Simulation summary

Task: estimate the rev-vdW-DF2 result for the reaction HCOOH* + F* → HCOO* + HF* on Mo(110) precovered with 10.7 F per nm² (surface cell area 1.12 nm²) (remark: this method missed its lab check on clean surfaces' barriers; the layer rearranges into a higher form than its reference, and a lower one may exist; the layer has a lower arrangement that the search missed).
Answer: activation energy relative to the separately adsorbed reactants 0.51 eV

Q: What does optB88-vdW//rev-vdW-DF2 give for the reaction RuF5* + B* → RuF4* + BF* on Ru(0001) (remark: the same calculation in rev-vdW-DF2 missed its lab check; further bonds break past the saddle)?
A: The activation energy relative to the separately adsorbed reactants is 0.67 eV.

Task: estimate the optB88-vdW//rev-vdW-DF2 result for the reaction Rh(EtCp)(cod)* + O* → Rh(cyclo[CH2CH2CHCHCH2CHCHCH])(EtCp)* + OH* on Rh(211) (cod: 1,5-cyclooctadiene) (remark: the same calculation in rev-vdW-DF2 missed its lab check).
Answer: activation energy relative to the separately adsorbed reactants 1.43 eV

Q: What does optB88-vdW//rev-vdW-DF2 give for cyclo[CCH(O)CH₂CH₂CCHCH₂CH₂]* + O* → cyclo[CCH(O)CH₂CH₂CCHCH₂CH]* + OH* on Ir(111) (remark: the same calculation in rev-vdW-DF2 missed its lab check)?
A: The activation energy relative to the separately adsorbed reactants is 1.02 eV.

Task: estimate the r2SCAN+rVV10//rev-vdW-DF2 result for the reaction Sc(Me-amd)2* + H* → Sc(Me-amd)* + HMe-amd* on Al/Sc-terminated Al3Sc(111) (HMe-amd: N,N'-dimethylacetamidine, Me-amd: N,N'-dimethylacetamidinate) (remark: the same calculation in rev-vdW-DF2 missed its lab check).
Answer: activation energy relative to the separately adsorbed reactants 2.25 eV

Q: What does optB88-vdW//rev-vdW-DF2 give for the SiH₄(a) + F(a) → SiH₃(a) + HF(a) step at the silicon-terminated (011) plane of IrSi (indexed with b < a < c) (remark: the same calculation in rev-vdW-DF2 missed its lab check)?
A: The activation energy relative to the separately adsorbed reactants is 1.86 eV.

Task: estimate the r2SCAN+rVV10//rev-vdW-DF2 result for Al(CH₃)₃* + TiI₄* -> Al(CH₃)₃I* + TiI₃* on Al-terminated Al₃Ti (110) (remark: the same calculation in rev-vdW-DF2 missed its lab check; may include the slab's own magnetism; close to its periodic image, so may depend on the cell's size; the path may rise further; a much lower path may exist; only an estimate, as no saddle converged).
Answer: activation energy relative to the separately adsorbed reactants 1.91 eV